First-principles data

[DFT-HSE06] near-interface O vacancy with N incorporated in an amorphous Al2O3/bixbyite In2O3(001) stack, 7.3 Å from interface 1, on the bixbyite In2O3 side (remark: one site in one model; shallow levels aren't counted; the defect moves or rebonds away from this site; a more oxidized form may be more stable): stable charge state with the Fermi level at the valence band maximum of bixbyite In2O3 = 5 e